Calculated properties

| Compound | Space group | Theory | Remark | ΔE_mix vs. Imm2 Ge3Si3N8 and Imm2 Hf3Si3N8 [meV per atom] |
|---|---|---|---|---|
| HfGe2Si3N8 | Cm | PET-MAD-S 1.6 (machine-learned potential) | doubtful: the cell and its end members may not have kept one structure | 72.23 |